Simulation summary

TaNbSi2C4 [P3m1], -1.6% strain applied along the [11-20] axis
functional: PBEsol
density of states within about 0.2 eV of the Fermi level: 0.386 states/eV per atom
energy relative to the unstrained cell: 3.247 meV/atom
uniaxial stress, positive in tension: -5.313 GPa

Hf3In [Pm-3n]
functional: PBEsol
density of states within about 0.2 eV of the Fermi level: 0.861 states/eV per atom
shear modulus (Hill average): 61.35 GPa
Young's modulus (Hill average): 156.5 GPa
elastic constant C11: 236.5 GPa
elastic constant C12: 55.69 GPa
elastic constant C44: 47.11 GPa